Calculated properties

compound & symmetry & theory & density [g/cm³] & energy above competing phases [meV/atom] \\
\hline
ZnCoO2 & P-4m2 & r2SCAN+U & 5.47 & 11 \\